Simulation summary

* Al4PdNiRu4 (Amm2, #38): hybrid DFT (HSE06) near-Fermi-level density of states (DOS, window half-width ≈ 0.4 eV) 0.681 states/eV per atom, maximum zone-centre phonon frequency ω_max of the modelled cell 364.8 cm⁻¹
* MoZrHf2Se8 (C2/m, #12): vdW-DF-C09 (remark: not the ground state) near-Fermi-level density of states (DOS, window half-width ≈ 0.4 eV) 0.428 states/eV per atom, near-EF spin polarization 24.52 %, highest spin moment of any atom 1.132 μB
* WTa2B6 (R-3m, #166): r2SCAN+rVV10 near-Fermi-level density of states (DOS, window half-width ≈ 0.4 eV) 0.341 states/eV per atom
* Ta3ZrGe4Te4 (I4mm, #107): rVV10 near-Fermi-level density of states (DOS, window half-width ≈ 0.4 eV) 0.453 states/eV per atom, modulus of rigidity (Hill average) 28.69 GPa, isotropic Young's modulus in the Voigt–Reuss–Hill (VRH) scheme 72.52 GPa, elastic tensor component C11 168.9 GPa, elastic tensor component C12 25.48 GPa, elastic tensor component C13 22.41 GPa
* Mo3HfS6Te2 (P3m1, #156): rev-vdW-DF2 near-Fermi-level density of states (DOS, window half-width ≈ 0.4 eV) 0.214 states/eV per atom
* WTiMo2Te8 (Pmm2), at 1 GPa: DFT (LDA) near-Fermi-level density of states (DOS, window half-width ≈ 0.4 eV) 0.464 states/eV per atom
* AgRhCo4Al6 (I4/mmm): r2SCAN+rVV10 near-Fermi-level density of states (DOS, window half-width ≈ 0.4 eV) 0.380 states/eV per atom
* Sc4Gd (I4/mmm, #139): PBEsol+U near-Fermi-level density of states (DOS, window half-width ≈ 0.4 eV) 1.664 states/eV per atom, highest spin moment of any atom 7.033 μB
* MoTi3Zr2C6 (P4/mmm, #123): DFT (r2SCAN) near-Fermi-level density of states (DOS, window half-width ≈ 0.4 eV) 0.314 states/eV per atom
* SnAgCuBeTe4 (I-4, #82): PBEsol+D3(BJ) near-Fermi-level density of states (DOS, window half-width ≈ 0.4 eV) 0.275 states/eV per atom
* Zr2CN (P4mm, #99): DFT (LDA) near-Fermi-level density of states (DOS, window half-width ≈ 0.4 eV) 0.263 states/eV per atom
* Ir5Fe (Cmmm, #65), under uniaxial strain of -1.2% in the [100] direction: TPSS near-Fermi-level density of states (DOS, window half-width ≈ 0.4 eV) 1.052 states/eV per atom, highest spin moment of any atom 2.606 μB
* NbMo5 (P2/m): HSE12s near-Fermi-level density of states (DOS, window half-width ≈ 0.4 eV) 0.425 states/eV per atom
* In3AlTe8 (Cm, #8): rVV10 near-Fermi-level density of states (DOS, window half-width ≈ 0.4 eV) 0.356 states/eV per atom
* MgTi2CSn (P4/mmm, #123): DFT (r2SCAN) near-Fermi-level density of states (DOS, window half-width ≈ 0.4 eV) 0.682 states/eV per atom, maximum zone-centre phonon frequency ω_max of the modelled cell 633.7 cm⁻¹
* BaCaZn2Ge2 (Imm2): SOGGA near-Fermi-level density of states (DOS, window half-width ≈ 0.4 eV) 0.305 states/eV per atom